Computed values

NbMo3S3Se5 (Cm), Br substituting for Se (site 3 of 5), 1 in 10; rVV10; density of states within about 0.4 eV of the Fermi energy: 0.381 states/eV per atom
DyAl3C3 (P63/mmc); HSE06 (remark: doubtful: the cells may be in different spin or electronic states, so their differences needn't come from the stated change); density of states within about 0.4 eV of the Fermi energy: 0.296 states/eV per atom; spin polarization near the Fermi level: -94.79 %; largest local magnetic moment (spin contribution): 4.948 Bohr magnetons
CePdSb2 (P4/nmm), neutral Pd-on-Sb antisite (8-fold site), 32-atom cell; r2SCAN (remark: doubtful: the average over energy may be far from the value at the Fermi level itself, and can even change the other way); density of states within about 0.4 eV of the Fermi energy: 1.633 states/eV per atom
tetragonal SiSn (I-4m2, no. 119), point defect Ga_{Sn} (next to 4 Sn), 1/25 substitution; HSE06; density of states within about 0.4 eV of the Fermi energy: 0.098 states/eV per atom